{"formula": "diamond cubic silicon", "case": "Cl interstitial (Cl_i), charge 0, spin 1/2, about C2 symmetry, nucleus: Si with 4 Si at 2.34 to 2.36 Å, 5.43 Å from the atom with the most spin, mean of 2 alike", "xc": "PBEsol on HSE06 geometries", "remark": "the cell is far too small for this state; sensitive to the k-mesh", "Voronoi atomic spin population ρ [electrons]": 0.009}
{"formula": "α-Al₂O₃", "case": "Bi incorporated on the Al sublattice, charge -1, spin 1/2, about C3 symmetry, nucleus: Al with 6 O at 1.85 to 2.00 Å, 4.65 Å from the atom with the most spin, mean of 3 alike", "xc": "DD-PBE0 on HSE06 geometries", "quadrupole coupling constant CQ(²⁷Al) [MHz]": 2.78, "Voronoi atomic spin population ρ [electrons]": 0.003}
{"formula": "freestanding ZrO2 membrane with (101) faces and 6 cation layers, derived from the tetragonal P42/nmc polymorph", "case": "1 Zn on Zr sites and 1 O vacancy per 45 Å² cell, dopants in the innermost layers, clean surfaces, indices of the 3.6 × 3.6 × 5.2 Å bulk cell", "xc": "r2SCAN on r2SCAN+rVV10 geometries", "remark": "not checked against measurements; the doped film is only metastable; includes a rearrangement of a face", "energy of solution with wurtzite ZnO as reactant and monoclinic ZrO2 as product [eV per Zn]": 1.645, "absolute value of the change in the vacuum potential jump on dopant incorporation [eV]": 0.29}
{"formula": "monoclinic gallium oxide", "case": "C interstitial (C_i), defects of charge +4 at 1×10²⁰ cm⁻³, 300 K, single-mode relaxation time approximation, no scattering by free electrons or holes", "xc": "PBEsol (partly with r2SCAN force constants) + T-matrix and Boltzmann transport", "remark": "the same calculation in r2SCAN missed its lab check on dopants that give free carriers; the defect's scattering is probably a little low; rough, as a distortion around the defect is nearly unstable", "upper cutoff frequency for 50% of the cumulative phonon thermal conductivity [THz]": 2.1, "Λph at 50% cumulative κph [nm]": 27}
{"formula": "(0001)-oriented β-Si3N4 with 6.0 OH and 6.0 NH surface species per nm²", "case": "band of the symmetric C-H stretch of CH3 bonded to Si (3 modes per cell) at the reacting site after the step O-H* + SiMe3(NMe2) → O-SiMe3* + HNMe2, simulation cell of 1.5 nm²", "xc": "r2SCAN+rVV10", "remark": "such values missed their lab check in r2SCAN+rVV10; the product may have lower forms", "intensity-weighted mean harmonic frequency [1/cm]": 3006, "anharmonicity-corrected wavenumber (Morse model) [1/cm]": 2879, "harmonic frequency with H replaced by D [1/cm]": 2161}
{"formula": "diamond-cubic germanium", "case": "substitutional Na (NaGe), charge state -3, Na relaxed off-center, resembling an interstitial–vacancy pair", "xc": "DFT (r2SCAN)", "remark": "rough, as an atom is too loosely held to be harmonic", "smallest eigenvalue of the on-site force-constant matrix of Na [eV/Å²]": 2.1, "middle eigenvalue of the on-site force-constant matrix of Na [eV/Å²]": 2.1, "largest eigenvalue of the on-site force-constant matrix of Na [eV/Å²]": 5.9}
{"formula": "indium gallium oxide (amorphous, 1 In per 2 Ga)", "case": "O atom (bonded to 2 In and 1 Ga; 3.34 Å from the defect) at an O vacancy (charge +2; the missing O was bonded to 3 Ga; nearest metals Ga at 1.9 Å, Ga at 2.2 Å, Ga at 2.6 Å, In at 2.8 Å and Ga at 3.1 Å)", "xc": "LAK on r2SCAN geometries", "remark": "such values missed their lab check; a learned potential made the glass; includes a lasting rearrangement of the glass", "C_Q (e²qQ/h) of ¹⁷O [MHz]": 4.19}
{"formula": "aqueous cleavage of the Ge-Si bond of GeH-Si at a corner of a ten-atom cage cut from silicon and capped with H, as on a (111) face, with Si elsewhere (a cluster model of SiGe) by OH⁻", "case": "direct mechanism with no adduct intermediate, 3 additional explicit waters, etchant concentration 1 mol/L", "xc": "r2SCAN-D4/SMD//B3LYP-D4", "remark": "this method missed its lab check; the change with temperature is unreliable; ωB97M-V's barriers for Ge and SiGe are far above those from measured etch rates", "base-10 logarithm of the per-bond Eyring rate in s⁻¹ at 80 °C and an etchant concentration of 1 mol L⁻¹": -6.1}
{"formula": "bare (110)-oriented tantalum surface", "case": "ordered monolayer of the carboxylic acid C12H24O3 (R-COOH → RCOO* + ½ H2, R = 11-hydroxyundecyl), surface density 5.21 molecules per nm², 2 in each cell", "xc": "r2SCAN+rVV10 on rev-vdW-DF2 geometries", "remark": "not checked against measurements; a carboxylate has bent over, and binds through its carbon too", "reaction energy per molecule relative to the uncoated surface and gas-phase molecules (negative = favorable) [eV]": -4.46}
{"formula": "RuTi", "sg": "Pm-3m", "case": "vacancy-assisted Y migration, substituting for Ti, as a complex with a vacant Ti site", "xc": "DFT (r2SCAN)", "remark": "not checked against measurements; an upper bound; activation energies built on it missed their lab check", "barrier to long-range 3D migration [eV]": 2.66, "highest transition-state energy among the impurity hops, referenced to the ground-state impurity–vacancy complex [eV]": 1.70}
{"formula": "InGaZnO4 (R3m) containing 1.4×10²¹ cm⁻³ of Mn_In defects (11.1% of In sites)", "case": "periodically doped crystal, Ga and Zn segregated by layer, neutral dopants, cell held at the pristine r2SCAN size and shape, no spin-orbit interaction", "xc": "DFT (r2SCAN)", "remark": "not checked against measurements", "centroid of the minority-spin Mn d resonance in the conduction band, measured from the valence band maximum [eV]": 4.11, "lower band edge of the minority-spin Mn d states inside the conduction band, above EV [eV]": 3.54, "upper edge of the minority-spin manganese d level in the conduction band above the valence-band maximum [eV]": 5.35, "occupancy f of the Mn-d level in the CB (minority spin) [%]": 0.0, "on-site Mn contribution to the minority-channel Mn d state in the conduction band [%]": 71}
{"formula": "interstitial H near the interface of Al2O3 on Ge(001)", "case": "2.2 Å into the Ge from interface 2, the lower (001) face of Ge against Al2O3, bonded to 1 O at charge +1, bonded to 1 Ge at charge -1", "xc": "HISS", "remark": "one site in one model; one charge is only metastable; its depth differs with its charge; the same calculation in HSE06 missed its lab check", "energy of the +1/0 charge transition level above the valence-band maximum of germanium [eV]": 1.93, "energy of the +1/-1 charge transition level above the valence-band maximum of germanium [eV]": 1.22}
{"formula": "α-cristobalite SiO2(101) at a hydroxyl coverage of 4.9 nm⁻² (one OH per silanol Si)", "case": "reaction O-H* + SnBr4 → O-SnBr3* + HBr (first ligand exchange), simulation cell of area 1.63 nm²", "xc": "transition-state theory on HSE06-D3(BJ)//r2SCAN+rVV10", "remark": "r2SCAN+rVV10 missed its lab check on barriers; the products lie above the transition state", "log_10 k(300 °C) for barrier crossing by the adsorbed reactant (k in s⁻¹)": 4.7, "log_10 k(400 °C) for barrier crossing by the adsorbed reactant (k in s⁻¹)": 5.7}
{"formula": "single Mn adatom at an A step (with a square microfacet) of Au(111)", "xc": "transition-state theory on RPBE with r2SCAN+rVV10's prefactor", "remark": "the same calculation in r2SCAN+rVV10 missed its lab check on barriers; only a scale, as the barrier is under 3 kT", "k_terrace per path for hopping (T = 250 °C) [s⁻¹]": 1.7e+11, "k_terrace per path for hopping (T = 400 °C) [s⁻¹]": 2.8e+11}
{"formula": "2H-aluminum nitride", "case": "Ca–Zn defect pair (CaAl–ZnAl), charge -1, spin 1/2, about Cs symmetry, nucleus: Al with 4 N at 1.88 to 1.90 Å, 3.21 Å from the atom with the most spin", "xc": "PBEsol on HSE06 geometries", "remark": "the isotropic part lacks core polarization", "isotropic hyperfine parameter a for ²⁷Al [MHz]": 0.87, "²⁷Al anisotropic hyperfine constant b (A∥ = a + 2b) [MHz]": 0.53}
{"formula": "molecular H2 at an interstitial site in a-InGaZnO4 generated with a cooling rate of 3 K/ps", "case": "average over sites adjacent to voids", "xc": "HSE06 + transition-state theory with r2SCAN prefactors", "remark": "a learned potential made the glass; not checked against measurements", "log₁₀(k/s⁻¹) of the lowest-barrier H2 migration hop at 100 °C, q = 0": 0.2}
{"formula": "AlH adsorbed on the Al/Ru-terminated RuAl(110) surface", "xc": "rev-vdW-DF2", "sum of net atomic Bader charges over the adsorbate [e]": 0.74, "ΔΦ_ads at an area of 1.01 nm² per adsorbate [eV]": -0.30, "wavenumber of the stiffest harmonic adsorbate mode [1/cm]": 1593}
{"formula": "gaseous Ru(CO)(tBu-dad)", "case": "name: carbonyl(1,4-di-tert-butyl-1,4-diazabutadiene)ruthenium", "xc": "binary-encounter-Bethe (BEB) theory on Hartree-Fock orbitals with an ωB97M-V threshold", "remark": "not checked against measurements; a ground state's spin is unsure", "maximum total electron ionization cross section σ_max [Å²]": 37.2, "electron kinetic energy at the ionisation cross-section peak (E_peak) [eV]": 78}
{"formula": "amorphous oxide with a metal composition of In:Ga:Zn = 4:1:1", "case": "Ga atom (bonded to 5 O; 3.87 Å from the defect) at an O vacancy with one H 4.1 Å away (charge -1; as H on metal; the missing O was bonded to 3 In and 1 Ga; the metals nearest to the vacant site are In at 1.6 Å, In at 1.7 Å, In at 2.5 Å, In at 3.3 Å and In at 3.4 Å)", "xc": "DFT (r2SCAN)", "remark": "not checked against measurements; a learned potential made the glass; it may ionize in a larger cell; metals trap two of the electrons, and in HSE06 such forms are almost never as stable as charge +1; without the cell's charged background, about 0.2 eV higher per unit of positive charge; with the core hole its sign may differ", "Ga 1s binding energy shift without final-state effects, relative to the Ga average in the defect-free film [eV]": -0.28, "defect-induced initial-state shift in the Ga 1s binding energy of the same atom [eV]": -0.20}
{"formula": "reaction MoCp(CO)2(NO)* → Mo(cyclo[CCHCHCHCH])(CO)2(NO)* + H* on Mo(111)", "xc": "harmonic transition-state theory on RPBE//rev-vdW-DF2", "remark": "an adsorbate's ring lies on the surface, and has nearly left its metal; the barrier may be too low, as DFT didn't follow the whole path; it probably has a faster way to split", "decadic logarithm of the forward rate coefficient in s⁻¹ at 200 °C": 5.1, "decadic logarithm of the forward rate coefficient in s⁻¹ at 300 °C": 6.7, "decadic logarithm of the forward rate coefficient in s⁻¹ at 400 °C": 7.8}
{"formula": "amorphous In-Zn oxide (In:Zn = 5:1)", "case": "In atom (neighbours O at 2.02, 2.19, 2.28, 2.30 and 2.64 Å; H at 1.83 Å; nearest metal In at 3.17 Å; 1.83 Å from the defect) at interstitial H (charge -1; as H on metal; nearest metals In at 1.8 Å, In at 2.3 Å, In at 2.4 Å, In at 3.6 Å and In at 3.7 Å)", "xc": "LAK on r2SCAN geometries", "remark": "such values missed their lab check, which had only other elements; a learned potential made the glass; usually not the lowest form at this charge; includes a lasting rearrangement of the glass", "nuclear quadrupole interaction constant C_Q(¹¹⁵In) [MHz]": 322, "electric-field-gradient (EFG) asymmetry η": 0.79}
{"formula": "gas-phase dissociation VHEt3⁺ (rearranged) → VEt3⁺ (rearranged) + H", "xc": "ωB97M-V//ωB97X-D3(BJ)", "remark": "not checked against measurements", "fragmentation energy at 0 K [eV]": 2.91}
{"formula": "zinc-blende gallium arsenide", "sg": "F-43m", "case": "Mg–vacancy defect pair (MgGa–VAs), charge +1, spin 1/2, about C3v symmetry, nucleus: Ga with 4 As at 2.45 to 2.46 Å, 7.8 Å from the atom with the most spin, mean of 6 alike", "xc": "DD-PBE0 on HSE06 geometries", "remark": "this charge is never the stable one; not fully relaxed; rough, as it's sensitive to the k-mesh; the isotropic part lacks core polarization", "isotropic hf interaction constant a of ⁶⁹Ga [MHz]": 13.9, "Ga-69 dipolar hyperfine constant A_dip (A∥ = A_iso + 2A_dip) [MHz]": 0.44}
{"formula": "freestanding Hf0.5Zr0.5O2 membrane with (110) faces and 8 cation layers, derived from the tetragonal P42/nmc polymorph", "case": "indexed using lattice parameters 3.6, 3.6 and 5.2 Å, Hf planes alternating with Zr planes, 2 exchange(s) of type O → 2 F per 26 Å² on each of the two surfaces", "xc": "PBEsol on r2SCAN+rVV10 geometries", "remark": "not checked against measurements; the bare film is only metastable; it may have no barrier to the lower form; only metastable", "ΔE per O → 2 F exchange vs. the bare slab (HF in, H2O out, negative if favorable) [eV]": -2.474}